Calculated properties

CuAu3 (space group Pm-3m), (001) top surface, current along [100], single crystal with fully diffuse surfaces by r2SCAN + a Boltzmann size-effect model (remark: not checked against measurements; its bulk resistivity comes from a calculation that missed its lab check) → electrical resistivity as a 5 nm thin film at 295 K 13.1 μΩ-cm, electrical resistivity as a 10 nm thin film at 295 K 9.60 μΩ-cm, electrical resistivity as a 20 nm thin film at 295 K 7.40 μΩ-cm
Ta3B2 (space group P4/mbm), (111) top surface, current along [10-1], single crystal with fully diffuse surfaces by r2SCAN + a Boltzmann size-effect model (remark: not checked against measurements; its bulk resistivity comes from a calculation that missed its lab check) → electrical resistivity as a 5 nm thin film at 295 K 25.8 μΩ-cm, electrical resistivity as a 10 nm thin film at 295 K 18.4 μΩ-cm, electrical resistivity as a 20 nm thin film at 295 K 14.2 μΩ-cm
Heusler Rh2CuSn (space group Fm-3m), averaged over orientations, single crystal with fully diffuse surfaces by PBEsol + a Boltzmann size-effect model (remark: not checked against measurements; its bulk resistivity comes from a calculation that missed its lab check) → electrical resistivity as a 5 nm thin film at 295 K 17.0 μΩ-cm, electrical resistivity as a 10 nm thin film at 295 K 11.4 μΩ-cm, electrical resistivity as a 20 nm thin film at 295 K 8.26 μΩ-cm, electrical resistivity as a 50 nm thin film at 295 K 6.14 μΩ-cm
L10 TiGa (space group P4/mmm), averaged over orientations, single crystal with fully diffuse surfaces by PBEsol + a Boltzmann size-effect model (remark: not checked against measurements; its bulk resistivity comes from a calculation that missed its lab check) → electrical resistivity as a 5 nm thin film at 295 K 27.4 μΩ-cm, electrical resistivity as a 10 nm thin film at 295 K 22.1 μΩ-cm, electrical resistivity as a 20 nm thin film at 295 K 19.3 μΩ-cm, electrical resistivity as a 50 nm thin film at 295 K 17.7 μΩ-cm
B2 OsAl, (111)-oriented single crystal, current direction [10-1], completely diffuse boundary scattering at the surfaces by r2SCAN + a Boltzmann size-effect model (remark: not checked against measurements; its bulk resistivity comes from a calculation that missed its lab check) → electrical resistivity as a 5 nm thin film at 295 K 12.8 μΩ-cm, electrical resistivity as a 10 nm thin film at 295 K 9.71 μΩ-cm, electrical resistivity as a 20 nm thin film at 295 K 8.01 μΩ-cm
orthorhombic Ni5Ga3 (space group Cmmm, No. 65), top surface (010), transport within that plane at right angles to [001], monocrystalline, completely diffuse boundary scattering, cell chosen with a < b by r2SCAN + a Boltzmann size-effect model (remark: not checked against measurements; its bulk resistivity comes from a calculation that missed its lab check) → electrical resistivity as a 5 nm thin film at 295 K 22.1 μΩ-cm, electrical resistivity as a 10 nm thin film at 295 K 17.2 μΩ-cm, electrical resistivity as a 20 nm thin film at 295 K 14.3 μΩ-cm
Heusler Cu2HfAl, monocrystalline with (001) top facet, current flow in the plane of that facet and normal to [110], zero surface specularity by r2SCAN + a Boltzmann size-effect model (remark: not checked against measurements; its bulk resistivity comes from a calculation that missed its lab check) → electrical resistivity as a 5 nm thin film at 295 K 20.9 μΩ-cm, electrical resistivity as a 10 nm thin film at 295 K 17.1 μΩ-cm, electrical resistivity as a 20 nm thin film at 295 K 15.0 μΩ-cm
C15 Al2Ca (space group Fd-3m, No. 227), monocrystalline with (111) top facet, current flow in the plane of that facet and normal to [10-1], zero surface specularity by r2SCAN + a Boltzmann size-effect model (remark: not checked against measurements; its bulk resistivity comes from a calculation that missed its lab check) → electrical resistivity as a 5 nm thin film at 295 K 16.7 μΩ-cm, electrical resistivity as a 10 nm thin film at 295 K 13.7 μΩ-cm, electrical resistivity as a 20 nm thin film at 295 K 11.9 μΩ-cm
CrB-type yttrium monosilicide, (111)-oriented single crystal, current direction [1-10], completely diffuse boundary scattering at the surfaces by r2SCAN + a Boltzmann size-effect model (remark: not checked against measurements; its bulk resistivity comes from a calculation that missed its lab check) → electrical resistivity as a 5 nm thin film at 295 K 90.4 μΩ-cm, electrical resistivity as a 10 nm thin film at 295 K 66.5 μΩ-cm, electrical resistivity as a 20 nm thin film at 295 K 54.1 μΩ-cm
hexagonal CaPd5 (space group P6/mmm, No. 191), (10-11)-oriented single crystal, current direction [-12-10], completely diffuse boundary scattering at the surfaces by r2SCAN + a Boltzmann size-effect model (remark: not checked against measurements; its bulk resistivity comes from a calculation that missed its lab check) → electrical resistivity as a 5 nm thin film at 295 K 34.8 μΩ-cm, electrical resistivity as a 10 nm thin film at 295 K 28.1 μΩ-cm, electrical resistivity as a 20 nm thin film at 295 K 24.8 μΩ-cm
tetragonal Au2Be (space group I4/mmm, No. 139), single-crystalline, specularity parameter p = 0, average over crystal orientations by r2SCAN + a Boltzmann size-effect model (remark: not checked against measurements; its bulk resistivity comes from a calculation that missed its lab check) → electrical resistivity as a 5 nm thin film at 295 K 16.4 μΩ-cm, electrical resistivity as a 10 nm thin film at 295 K 12.4 μΩ-cm, electrical resistivity as a 20 nm thin film at 295 K 10.2 μΩ-cm, electrical resistivity as a 50 nm thin film at 295 K 8.94 μΩ-cm
tetragonal ditantalum silicide (space group I4/mcm, No. 140), single-crystalline, specularity parameter p = 0, average over crystal orientations by PBEsol + a Boltzmann size-effect model (remark: not checked against measurements; its bulk resistivity comes from a calculation that missed its lab check) → electrical resistivity as a 5 nm thin film at 295 K 56.0 μΩ-cm, electrical resistivity as a 10 nm thin film at 295 K 46.9 μΩ-cm, electrical resistivity as a 20 nm thin film at 295 K 42.3 μΩ-cm, electrical resistivity as a 50 nm thin film at 295 K 39.7 μΩ-cm
B2 PdAl (space group Pm-3m), averaged over orientations, single crystal with fully diffuse surfaces by RPBE + a Boltzmann size-effect model (remark: not checked against measurements; its bulk resistivity comes from a calculation that missed its lab check) → electrical resistivity as a 5 nm thin film at 295 K 16.9 μΩ-cm, electrical resistivity as a 10 nm thin film at 295 K 12.8 μΩ-cm, electrical resistivity as a 20 nm thin film at 295 K 10.6 μΩ-cm, electrical resistivity as a 50 nm thin film at 295 K 9.22 μΩ-cm
tetragonal Ta3Be2 (space group P4/mbm, No. 127), single-crystalline, specularity parameter p = 0, average over crystal orientations by RPBE + a Boltzmann size-effect model (remark: not checked against measurements; its bulk resistivity comes from a calculation that missed its lab check; the phonons aren't converged) → electrical resistivity as a 5 nm thin film at 295 K 44.4 μΩ-cm, electrical resistivity as a 10 nm thin film at 295 K 39.1 μΩ-cm, electrical resistivity as a 20 nm thin film at 295 K 36.6 μΩ-cm, electrical resistivity as a 50 nm thin film at 295 K 35.1 μΩ-cm
cubic Li2AgAl (space group F-43m, No. 216), monocrystalline with (001) top facet, current flow in the plane of that facet and normal to [110], zero surface specularity by r2SCAN + a Boltzmann size-effect model (remark: not checked against measurements; its bulk resistivity comes from a calculation that missed its lab check) → electrical resistivity as a 5 nm thin film at 295 K 15.1 μΩ-cm, electrical resistivity as a 10 nm thin film at 295 K 11.1 μΩ-cm, electrical resistivity as a 20 nm thin film at 295 K 8.84 μΩ-cm
hexagonal pentatitanium trisilicide, monocrystalline with (10-10) top facet, current flow in the plane of that facet and normal to [0001], zero surface specularity by r2SCAN + a Boltzmann size-effect model (remark: not checked against measurements; its bulk resistivity comes from a calculation that missed its lab check) → electrical resistivity as a 5 nm thin film at 295 K 87.0 μΩ-cm, electrical resistivity as a 10 nm thin film at 295 K 73.2 μΩ-cm, electrical resistivity as a 20 nm thin film at 295 K 66.5 μΩ-cm